First-principles data

HSE06-D3(BJ) on r²SCAN+rVV10 geometries predicts that a bilayer of MoSSe (S-Mo-Se from the bottom) on MoSSe (Se-Mo-S from the bottom) midway between AbA BcB and AbA CaC stacking (at -4% biaxial strain, sites lettered from the bottom, anions in capitals) (remark: not checked against measurements; sensitive to the layer spacing, which this method didn't relax) has an energy relative to AbA BcB stacking of 25.30 meV per unit cell.
DFT (LDA) gives WSSe bilayer at 50% of the way from AbA BcB to AbA CaC stacking, upper layer Se-W-S and lower layer S-W-Se (bottom to top) (biaxial strain of +2%, stacking sequence read from the bottom up, capital letters denote anions) (remark: not checked against measurements) an energy relative to AbA BcB stacking of 17.91 meV per unit cell and an interlayer spacing between the facing atomic planes of 3.240 Å.